the reaction CH3CNC* + O* → CH2CNC* + OH* on Ru(10-15); r²SCAN+rVV10//rev-vdW-DF2 (remark: the same calculation in rev-vdW-DF2 missed its lab check); activation energy relative to the separately adsorbed reactants: 1.72 eV
reaction Ti(N(CH3)2)3(Cp)* + H* → Ti(N(CH3)2)2(Cp)* + HN(CH3)2* on Al-terminated γ-TiAl(110); RPBE//rev-vdW-DF2 (remark: only an estimate, as no saddle converged); activation energy relative to the separately adsorbed reactants: 1.79 eV